DFT results

At the PET-OMat-S (machine-learned potential) level, TiHfC2 (P4/mmm) shows a volume of 11 Å³/atom.
According to r²SCAN, RuIr (P4/mmm, tetragonal) has a volume of 14 Å³/atom.
According to PET-OMAD-S (machine-learned potential), WSi (P6̄m2, hexagonal) has a volume of 15 Å³/atom.
According to r2SCAN+SOC, cubic Laves phase SrIr₂ has a volume of 19 Å³/atom.
According to PBEsol, WGeC₂ (P3m1, trigonal) has a volume of 12 Å³/atom.
According to PBE, LaRhGe₃ (I4mm, tetragonal) has a volume of 20 Å³/atom.
At the revPBE level, CaPt₅ (P6/mmm, hexagonal) shows a volume of 19 Å³/atom.
According to PBEsol, B3 beryllium selenide has a volume of 17 Å³/atom.